DFT results

According to LDA, monoclinic CsGaSe2 (C2) (remark: doubtful) has an electron band mass of 0.24 m0.
At the rVV10 level, Zr4Se3S5 (Cm) shows an electron band mass of 0.50 m0.
At the PBEsol level, monoclinic K4AuI2Cl (P2/m) shows an electron band mass of 0.68 m0.
According to PBEsol, monoclinic RbAlS2 (C2/c) has an electron band mass of 0.32 m0.
According to r2SCAN, LaYTe2F2 (P2/m) has an electron band mass of 0.45 m0.
At the r2SCAN level, orthorhombic Sb2OSe2 (Cmc21) shows an electron band mass of 0.25 m0.
According to rVV10, orthorhombic Mg3Cd2ZnO6 (Amm2) has an electron band mass of 0.24 m0.
At the r2SCAN level, trigonal CsLiGeF6 (P312) shows an electron band mass of 0.62 m0.